Calculated properties

Crystal  Space group  Case  Method  Remark  Result  measured
Ge3Si5  Pmm2, orthorhombic  (001) in-plane biaxial strain of +1%  DFT (PBEsol)  -  longest distance from Si to its first shell of neighbours 2.415 Å; strain normal to the (001) plane -0.804 %  -
BiSn2Cu7Ag2  P3m1, trigonal  -  WC  -  calculated band gap 0.00 eV  -
Fe2SeTe  -  sheet  HSEsol  doubtful: this k-mesh is coarse for a metal  work function 5.31 eV  -
SnGeO4  Pmn21  +1.5% uniaxial strain along [100], other dimensions held  DFT-LDA  -  mean electron mass 0.19 electron masses  -
AgLiBaGeSe4  I-4, tetragonal  uniaxial strain ε = +2% along [001]  DFT (PBEsol)  -  energy relative to the unstrained cell 0.879 meV/atom; uniaxial stress, positive in tension 0.544 GPa  -
Ni2Pd4Si3  Amm2, orthorhombic  -  r²SCAN+rVV10  -  density of states within about 0.2 eV of the Fermi level 0.219 states/eV per atom  -
ZnSb4  P21/c  -  DFT (PBE)  -  density 5.903 g/cm³; mean distance to the nearest neighbour 2.773 Å; lattice constant a 6.047 Å; lattice constant b 5.923 Å; lattice constant c 8.679 Å; β of the conventional cell 90.86 °  -
Ge5Si  Imm2, orthorhombic  (001) in-plane biaxial strain of +0.75%  optB86b-vdW  -  volume 23.4 Å³ per atom  -
Cu2ZnSnS3Se  P1  +2.4% uniaxial strain along [010]  DFT (PBEsol)  -  volume 20.3 Å³ per atom  -
MgGaInO4  R3m, rhombohedral  shear strain of +1.2% between the [1-100] and [0001] directions  DFT-LDA  -  mean distance to the nearest neighbour 1.962 Å; shortest distance from Mg to its first shell of neighbours 1.955 Å; longest distance from Mg to its first shell of neighbours 1.971 Å  -
MoSSe  P-6m2, hexagonal  (0001) in-plane biaxial strain of +1.6%  PBE+D3(BJ)  -  energy relative to the unstrained cell 6.844 meV/atom; mean in-plane stress, positive in tension 3.795 GPa  -
Ga2PSb  P-4m2, tetragonal  (001) in-plane biaxial strain of +2%  PBE+D3(BJ)  doubtful: the gap is so narrow that the bands may be crossed or inverted  calculated smallest direct gap 0.135 eV  -
Mo3WN4  P-6m2, hexagonal  shear strain of +3.6% between the [11-20] and [1-100] directions  revPBE  -  density of states within about 0.2 eV of the Fermi level 0.362 states/eV per atom  -
Ni2InSn  P4mm  at 4 GPa  DFT (PBEsol)  -  volume 15.5 Å³ per atom  -
trechmannite (AgAsS2)  -  (0001) in-plane biaxial strain of -1%  DFT (PBEsol)  -  lattice constant a 13.60 Å; lattice constant c 9.202 Å; density 5.004 g/cm³; mean distance to the nearest neighbour 2.337 Å; shortest distance from Ag to its first shell of neighbours 2.546 Å; longest distance from Ag to its first shell of neighbours 2.668 Å  unstrained AgAsS2 (trechmannite, R-3): a = 13.98, c = 9.12 Å (single crystal), density = 4.77 g/cm³ (synthetic, X-ray density)
tetragonal TiBaO3  -  -  mBJ  doubtful  hole mass (harmonic mean over directions) 1.387 m_e  -